Simulation summary

crystal, space group, case, method, remark, substitution energy E_sub [eV]
monoclinic ordered Ga0.375Al0.625As, Pm, "Cd(Al) defect (site 2 of 5), 1 of 10 replaced", PET-OMAD-S (machine-learned potential), -, 1.23
rhombohedral CuInSi2O6, R3, "Sb(Si) defect (site 1 of 2), 1 of 8 replaced", MACE-MPA-0 (machine-learned potential), -, 4.84
rhombohedral Hf5TiN6, R32, "Pb(Hf) defect (site 1 of 2), 1 of 20 replaced", hybrid DFT (HSE06), -, 7.43
tetragonal Cr6MnFe, P4/mmm, "Pt(Fe) defect, 1 of 4 replaced", DFT-PBEsol, doubtful, 0.22
monoclinic MgZn5S3Se3, Cm, "Al(Zn) defect (site 4 of 5), 1 of 15 replaced", SevenNet-l3i5 (machine-learned potential), -, -0.47
triclinic In4Ga3As3Sb4, P1, "Se(As) defect (next to 4 In), 1 of 6 replaced", PET-MAD-S 1.6 (machine-learned potential), -, -0.36
trigonal MgYAl, P31m, "Sn(Al) defect (next to 3 Mg and 6 Y), 1 of 9 replaced", SCAN+rVV10, doubtful: it includes the strain energy of another functional's geometry, -1.03
tetragonal MgTiTa, P4/nmm, "W(Ta) defect, 1 of 8 replaced", MS1, doubtful: it includes the strain energy of another functional's geometry, -0.14
tetragonal Mg2AgGeTe4, I-42m, "Si(Ge) defect, 1 of 5 replaced", hybrid DFT (HSE06), -, -0.16
Zr2Ir6B, P4/mmm, "W substituting for Zr, 1 in 8", r2SCAN-L, doubtful: it includes the strain energy of another functional's geometry, 2.98
tetragonal YMnRuC2, I-4m2, "Mo(Ru) defect, 1 of 5 replaced", hybrid DFT (HSE06), doubtful: it relaxed to a cell whose proportions differ from the given one's by over 8%, 0.31
δ′-dititanium nitride, -, "Zr(Ti) defect, 1 of 20 replaced", DFT-PBEsol, -, 0.42
orthorhombic AuAg5Zn6, Cmmm, "Ga(Zn) defect (next to 6 Ag and 2 Au), 1 of 18 replaced", DFT-PBEsol, -, 0.14
rhombohedral Ti3Ta2Al2C3, R3m, "Sn(Al) defect (next to 6 Al, 3 Ta and 3 Ti), 1 of 8 replaced", DFT (r2SCAN), -, 0.23
CaPd2Sn, P63/mmc, "Pb substituting for Sn, 1 in 8", vdW-DF-cx, doubtful: it includes the strain energy of another functional's geometry, 0.78
trigonal Sr3Mn2FeO9, P3m1, "Sc(Sr) defect (site 2 of 3), 1 of 9 replaced", DFT-PBEsol, -, -0.69
NaMnBi, P4/nmm, "Ge substituting for Bi, 1 in 8", DFT-PBEsol, -, 0.33
GaAl3Sb4, I-42m, "Te substituting for Sb, 1 in 20", PET-OMAD-S (machine-learned potential), -, -0.39
Ag6GeSO8, I41/amd, "Mg substituting for Ag (4-fold site), 1 in 12", r2SCAN+rVV10, -, -3.86
monoclinic ordered PtSe1.5Te0.5, P2/m, "As(Te) defect, 1 of 4 replaced", hybrid DFT (HSE06), doubtful: it includes the strain energy of another functional's geometry, 0.19
Ta5Si3, Fmmm, "Sb substituting for Ta (4-fold site), 1 in 20", DFT (r2SCAN), -, 5.28
monoclinic Hf4Zr3C2N5, Cm, "P(C) defect (next to 3 Hf and 3 Zr), 1 of 6 replaced", hybrid DFT (HSE06), doubtful: it includes the strain energy of another functional's geometry, 1.19
cubic Ca3SbBr3, Pm-3m, "Si(Sb) defect, 1 of 4 replaced", DFT-PBEsol, -, 2.33
gallium monoarsenide, -, "Re(Ga) defect, 1 of 16 replaced", hybrid DFT (HSE06), doubtful: it includes the strain energy of another functional's geometry, 3.17